Simulation summary

## the reactant complex of the gas-phase protolysis ScCl3 + HBr → ScBrCl2 + HCl, singlet
ωB97X-D3(BJ) results
r(H–Cl) for the bond made in the reaction: 2.91 Å
Mayer bond order (MBO) of the H–Cl bond created during the reaction: 0.00

## the transition state of the gas-phase protolysis TaHCl4 + H2 → TaH2Cl3 + HCl, singlet path
ωB97X-D3(BJ) results
d(H–Cl) of the forming bond: 1.39 Å
Mayer bond index for the forming H-Cl bond: 0.70

## TS of the protolysis WCl6(g) + CH3CH2OH(g) → W(CH3CH2O)Cl5(g) + HCl(g), via the spin-singlet route
ωB97X-V results
d(H–Cl) of the forming bond: 1.53 Å
Mayer bond index for the forming H-Cl bond: 0.54

## entrance-channel complex of the protolysis MoCl5(g) + CH3C(O)OH(g) → Mo(CH3C(O)O)Cl4(g) + HCl(g), spin-1/2 state
ωB97X-D3(BJ) results
r(H–Cl) for the bond made in the reaction: 2.03 Å
Mayer bond order (MBO) of the H–Cl bond created during the reaction: 0.17

## saddle point of the gas-phase RhCl3 + (CH3)3CNH2 → Rh((CH3)3CNH)Cl2 + HCl protolysis step, via the spin-singlet route
ωB97X-D3(BJ) results
d(H–Cl) of the forming bond: 1.31 Å
Mayer bond index for the forming H-Cl bond: 0.88

## the transition state of the gas-phase protolysis MoCp2Cl2 + HCOOH → Mo(HCOO)Cp2Cl + HCl, singlet path
ωB97X-D3(BJ) results
remark: spin-contaminated
d(H–Cl) of the forming bond: 1.94 Å
Mayer bond index for the forming H-Cl bond: 0.25

## the reactant complex of the gas-phase protolysis RhCl3 + (CH3)2NNH2 → Rh(CH3N(CH3)NH)Cl2 + HCl, singlet
ωB97X-D3(BJ) results
r(H–Cl) for the bond made in the reaction: 2.91 Å
Mayer bond order (MBO) of the H–Cl bond created during the reaction: 0.02

## gas-phase transition state leading from HCl + Si(NH2)4 to NH3 + SiCl(NH2)3, singlet path, step 2 of 2; second reactant: a molecular model of an amino group; surface modeled: silicon nitride
ωB97X-D3(BJ) results
remark: another of the model's groups binds in the highest saddle, which may lie too low
r(H–Cl) of the scissile bond: 3.54 Å
Mayer bond order (MBO) of the H–Cl bond cleaved during the reaction: 0.00

## pre-reaction complex of the gas-phase protolysis BCl2OH + H2O → BCl(OH)2 + HCl, calculated as a singlet
ωB97X-D3(BJ) results
r(H–Cl) for the bond made in the reaction: 2.76 Å
Mayer bond order (MBO) of the H–Cl bond created during the reaction: 0.03

## the transition state of the gas-phase silylation NiCl2 + SiHCl3 → Ni(SiCl3)Cl + HCl, singlet path
ωB97X-V results
d(H–Cl) of the forming bond: 1.77 Å
Mayer bond index for the forming H-Cl bond: 0.29

## an intermediate of the gas-phase protolysis SiCl(CH3)3 + PH3 → CH3Si(CH3)2PH2 + HCl, singlet, whose only reacting bonds are the old H-P and the new Si-P
ωB97X-D3(BJ) results
r(H–Cl) for the bond made in the reaction: 2.65 Å
Mayer bond order (MBO) of the H–Cl bond created during the reaction: 0.00

## gas-phase proton-transfer reaction SiCl4 + CH3SH → SiCl3SCH3 + HCl
ωB97X-D3(BJ) results
length of the new hydrogen–chlorine bond in the second reaction product: 1.28 Å
Mayer bond index for the H-Cl bond formed in the second product: 0.99

## the transition state of the gas-phase silylation Ni(tmeda)Cl2 + SiH4 → Ni(tmeda)(SiH3)Cl + HCl, triplet path; tmeda: tetramethylethylenediamine
ωB97X-D3(BJ) results
d(H–Cl) of the forming bond: 1.38 Å
Mayer bond index for the forming H-Cl bond: 0.71